{"compound": "ordered BaIn₀.₅Ga₁.₅Ge₂", "space_group": "P-4m2, No. 115", "method": "r2SCAN+rVV10", "average DOS within approximately ±0.4 eV of the Fermi level [states/eV per atom]": 0.318}
{"compound": "beta′-Mg₉Si₅", "system": "In dopant on a Mg site (4-fold site), sublattice concentration 1/18", "method": "HSEsol", "average DOS within approximately ±0.4 eV of the Fermi level [states/eV per atom]": 0.193}
{"compound": "ZrIrIn5", "space_group": "P4/mmm", "system": "Y substituting for Zr, 1 in 4", "method": "r²SCAN", "average DOS within approximately ±0.4 eV of the Fermi level [states/eV per atom]": 0.378}
{"compound": "BaPdP", "space_group": "P213", "system": "B substituting for P, 1 in 16", "method": "vdW-DF-C09", "average DOS within approximately ±0.4 eV of the Fermi level [states/eV per atom]": 0.427}
{"compound": "Y₄SbAsSe₂", "space_group": "P2/m, No. 10", "method": "r²SCAN", "average DOS within approximately ±0.4 eV of the Fermi level [states/eV per atom]": 0.336}
{"compound": "ordered Sn₂CdTe₁.₅S₁.₅", "space_group": "Amm2, No. 38", "method": "LDA", "average DOS within approximately ±0.4 eV of the Fermi level [states/eV per atom]": 0.197}
{"compound": "cobalt monoselenide", "space_group": "R3m, No. 160", "system": "Bi dopant on a Se site, sublattice concentration 1/15", "method": "LDA", "average DOS within approximately ±0.4 eV of the Fermi level [states/eV per atom]": 0.913}
{"compound": "Si2CGe", "space_group": "Cm", "system": "neutral Ge-on-Si antisite (site 8 of 8), 48-atom cell", "method": "HSE12s", "average DOS within approximately ±0.4 eV of the Fermi level [states/eV per atom]": 0.122}